DFT results

Calculations on an In atom (bonded to 4 O at 2.03 to 2.14 Å) in In2O3 (amorphous) (defect-free, quenched sample 3) with DFT-r2SCAN (remark: such values missed their lab check, which had only other elements; a learned potential made the glass) yield a ¹¹⁵In quadrupolar coupling constant C_Q of -306 MHz and an EFG asymmetry parameter η of 0.46.

With r²SCAN+rVV10//rev-vdW-DF2, we obtain for CNCNC(ads) → CNC(ads) + CN(ads) on Ni(111) (remark: not checked against measurements) a ΔrE for separately adsorbed species of -0.28 eV.

Calculations on the gas-phase dissociative electron attachment e⁻ + HfH4 → HfH3⁻ + H with PBE0-D3(BJ)//ωB97X-D3(BJ) (remark: not checked against measurements; a ground state's spin is unsure) yield a 0 K thermochemical limit for the reaction of 2.72 eV.

With optB88-vdW//rev-vdW-DF2, we obtain for Ru(chd)(CO)3 adsorbed on Ru(0001) precovered with 1.3 chd per nm² (1.59 nm² cell, chd: 1,3-cyclohexadiene) (remark: the same calculation in rev-vdW-DF2 missed its lab check on clean surfaces; the search may have missed a lower arrangement of the layer) an adsorption energy, with more negative values meaning stronger binding of -3.45 eV and an E_ads − E_ads(clean surface), positive if weaker of 0.00 eV.